Compound	Case	Functional	Remark	Result
amorphous SiO2 with 4.1 OH per nm²	C atom (in a molecule with no bond to the surface; bonded to H, 2 C and Ru; one of 5 alike) of intact adsorbed RuCpEt(CO)2, coverage 0.69 per nm²	PBEsol ΔSCF on r²SCAN+rVV10 geometries	not checked against measurements; one small patch, and a learned potential made the glass; the surface is metastable, as it has a lower form	core-level C 1s binding-energy shift (relative to C bonded to H, 2 C and Ru in gaseous RuCpEt(CO)2) -0.50 eV
amorphous Al2O3 with 7.2 OH per nm²	C atom (bonded to 3 H and N; one of 4 alike) of intact adsorbed SiH2(NMe2)2, coverage 0.90 per nm²	PBEsol ΔSCF on r²SCAN+rVV10 geometries	not checked against measurements; one small patch, and a learned potential made the glass; the surface is metastable, as it has a lower form	core-level C 1s binding-energy shift (relative to C bonded to 3 H and N in gaseous SiH2(NMe2)2) -0.23 eV
Ru(0001) surface with a monolayer of hydrogen adsorbed at fcc hollow sites	C atom (in C6H19N2Si, which has no bond to the surface; bonded to 3 H and Si; C-Si 1.87 Å) of reacted SiMe2(NMe2)2 (turned into C6H19N2Si (with H from the slab, with no bond to the surface)), adsorbed at a surface density of 0.99 × 10¹⁴ per cm²	PBEsol ΔSCF on r²SCAN+rVV10 geometries	not checked against measurements; other products may be lower; a charge-transfer final state, so the main line may lie higher	chemical shift of the carbon 1s binding energy relative to C with 3 H and one Si as neighbours in bis(dimethylamino)dimethylsilane vapour, with the surface's pre-adsorption work function added 1.58 eV
monoclinic HfO₂(1̄11) hydroxylated to 2.3 bridged and 2.3 terminal OH groups/nm²	C atom (bonded to 2 H, C and Al; C-C 1.54 Å, C-Al 1.98 Å) of intact adsorbed AlEt3, adsorbed at a surface density of 0.76 × 10¹⁴ per cm²	r²SCAN ΔSCF on r²SCAN+rVV10 geometries	not checked against measurements; a bond of the surface opens	C 1s binding energy minus that of C with bonds to 2 H, C and Al in triethylaluminium vapour -1.36 eV; initial-state part of the C 1s shift (relative to C bonded to 2 H, C and Al in gaseous AlEt3) -0.41 eV; final-state (screening) part of the C 1s shift (relative to C bonded to 2 H, C and Al in gaseous AlEt3) -0.95 eV